Simulation summary

| Compound | System | Theory | Remark | Result |
|---|---|---|---|---|
| zinc-blende GaAs | Ga-site Co (CoGa), charge -1, spin 3/2, about Td symmetry, nucleus: Co with 4 As at 2.42 Å, part of the defect and with the most spin | DD-PBE0 on HSE06 geometries | not checked against measurements | ⁵⁹Co nuclear quadrupole coupling constant 0.00 MHz |
| In-Ga-Zn oxide (amorphous, 1:1:4 metal atomic ratio) | O atom (bonded to 1 In, 2 Ga and 1 Zn; to 1 In and 2 Ga without the defect; 3.04 Å from the defect) at interstitial H (charge -1; as H on metal; nearest metals Zn at 1.6 Å, Ga at 2.2 Å, Ga at 2.6 Å, Ga at 3.0 Å and Zn at 3.1 Å) | LAK on r2SCAN geometries | such values missed their lab check; a learned potential made the glass; usually not the lowest form at this charge; includes a lasting rearrangement of the glass | electric quadrupole coupling constant C_Q of the O-17 nucleus 3.80 MHz |
| bare (010) face of beta-phase Ga2O3 | ligand transfer O* + Htfac → O-H* + tfac* (tfac = trifluoroacetylacetonate), which hands tfac to a top Ga atom (originally bonded to 3 O), cell area 1.37 nm² | rev-vdW-DF2//r2SCAN+rVV10 | not checked against measurements; the surface is metastable, as it has a lower form | pre-reaction adsorption energy, negative for a bound state -1.32 eV; energy of the product relative to the separated reactants -2.58 eV; reaction energy relative to the separated reactants, surface in its most stable configuration found -3.06 eV |
| Pca2₁ Hf0.5Zr0.5O2 with Sc on 6.25% and W on 3.12% of the cation sites | unstressed, one Zr15Hf14Sc2WO64 SQS, uniform polarization inversion, SA-type oxygen displacement across the cation planes, Pbcm structure on the path | PBEsol | the same calculation in r2SCAN+rVV10 missed its lab check; real films switch at far lower fields | intrinsic coercive field from the maximum slope of the switching path, forward 16.3 MV/cm; intrinsic coercive field from max. dE/dP along the path, backward switching 16.2 MV/cm |